pristine Co(0001), surface Co atom (bonded to 9 Co, and to Cl of the adsorbate; 0.1 Å above the adsorbate-free surface's top heavy atom; one of 6 alike) beside intact adsorbed TiCl4, coverage 1.19 per nm²
functional: r2SCAN ΔSCF on r2SCAN+rVV10 geometries
remark: its lab check passed, but had no case like this; its calibration, in a metal, may not carry over; about the mean of a spin-split line
Co 2p3/2 binding energy (referenced to the Fermi level, calibrated to one measured line): 778.22 eV

hydroxylated m-ZrO₂(1̄11) at a bridging OH coverage of 4.5 nm⁻², Co atom (in C12H10Co2O6; bonded to 6 C and Co) of reacted dicobalt hexacarbonyl tert-butylacetylene (rearranged), coverage 0.75 per nm²
functional: HSE06 ΔSCF on r2SCAN+rVV10 geometries
remark: its lab check passed, but had no case like this; its calibration, in a metal, may not carry over; other products may be lower; less sure for a transition metal in a compound
Co 2p3/2 BE (vs. E_vac of the adsorbate-free surface, one-point calibration to experiment): 785.83 eV

clean CoSi₂(111) with the surface stacking sequence Si/Co/Si, surface Co atom (bonded to 7 Si, and to Cl of the adsorbate; 0.4 Å below the adsorbate-free surface's top heavy atom) beside intact adsorbed MoOCl4, coverage 0.91 per nm²
functional: PBEsol ΔSCF on r2SCAN+rVV10 geometries
remark: its lab check passed, but had no case like this; partly dissociated, with a bond stretched by over 18%; its calibration, in a metal, may not carry over; at best metastable, as a reacted form is lower
Co 2p3/2 binding energy (referenced to the Fermi level, calibrated to one measured line): 778.35 eV

pristine Pt(111), Co atom (in C5H5Co; bonded to 5 C, and to 3 Pt of the surface) of the adsorbed product of the step Co(C5H5)(CO)* → Co(C5H5)* + CO* (earlier: CoCp(CO)2 dissociates at its bond to CO), coverage 0.94 per nm²
functional: RPBE ΔSCF on r2SCAN+rVV10 geometries
remark: its lab check passed, but had no case like this; the program warned about the relaxation's electronic state; its calibration, in a metal, may not carry over; the product may have lower forms; less sure for a transition metal in a compound
Co 2p3/2 binding energy (referenced to the Fermi level, calibrated to one measured line): 778.39 eV